DFT results

Q: What does r2SCAN+rVV10 give for the added Ir atom (originally bonded to 3 Ir) carrying 2 Cl on Ir(111) with an adatom (1.59 nm² cell) (remark: a state may be metastable)?
A: The q_Bader(Ir) is 0.34 e, the summed ligand Bader charge is -0.77 e, the displacement of the Ir atom toward the vacuum is 0.10 angstrom, the shortest bond length between the Ir atom and the surface is 2.49 angstrom and the Nb(Ir–surface), remaining is 3.